DFT results

SeTe in P1 / r2SCAN meta-GGA / theoretical Kane parameter E_p for the transition across the lowest direct bandgap 1.95 eV
CuPt-ordered InGaP2 in R3m / r2SCAN meta-GGA / theoretical Kane parameter E_p for the transition across the lowest direct bandgap 4.14 eV
AlSb (aluminum antimonide) in F-43m / r2SCAN+rVV10 / theoretical Kane parameter E_p for the transition across the lowest direct bandgap 17.72 eV / theoretical absorption onset relative to the band gap 0.73 eV
BrSbSe in Pnma / r2SCAN meta-GGA / theoretical Kane parameter E_p for the transition across the lowest direct bandgap 0.28 eV
Ga3AlSe4 in P3m1 / r2SCAN meta-GGA / theoretical Kane parameter E_p for the transition across the lowest direct bandgap 3.09 eV / theoretical absorption onset relative to the band gap 0.66 eV
RbYCdSe3 in Cmcm / r2SCAN meta-GGA / theoretical Kane parameter E_p for the transition across the lowest direct bandgap 1.61 eV
CaLa2GeCl4 in R-3m / r2SCAN+rVV10 / theoretical Kane parameter E_p for the transition across the lowest direct bandgap 1.08 eV
HgSe3Si in P2_1 / r2SCAN+rVV10 / theoretical Kane parameter E_p for the transition across the lowest direct bandgap 2.31 eV / theoretical absorption onset relative to the band gap 0.18 eV
Br6Hg3Te2Zr in P2_1/c, gap: HSE06, wavelength: 589, thickness: 500 / r2SCAN+rVV10 / theoretical Kane parameter E_p for the transition across the lowest direct bandgap 0.01 eV
Cs2Se5Si2 in C2/c / r2SCAN+rVV10 / theoretical Kane parameter E_p for the transition across the lowest direct bandgap 0.04 eV
NaNbO2 (sodium niobium oxide) in P6_3/mmc / r2SCAN meta-GGA / theoretical Kane parameter E_p for the transition across the lowest direct bandgap 2.77 eV
Ge3KO9Ta in P-6c2, gap: HSE06, wavelength: 589, thickness: 500 / r2SCAN+rVV10 / theoretical Kane parameter E_p for the transition across the lowest direct bandgap 0.00 eV
Br5SbZn4 in Pmm2 / r2SCAN+rVV10 / theoretical Kane parameter E_p for the transition across the lowest direct bandgap 0.24 eV
cubic Rb2Se / r2SCAN+rVV10 / theoretical Kane parameter E_p for the transition across the lowest direct bandgap 4.37 eV
K2SnS3 in Cmc21, gap: HSE06, wavelength: 589, thickness: 500 / r2SCAN+rVV10 / theoretical Kane parameter E_p for the transition across the lowest direct bandgap 0.00 eV
ClGeSbTe2 in R3m / r2SCAN+rVV10 / theoretical Kane parameter E_p for the transition across the lowest direct bandgap 2.39 eV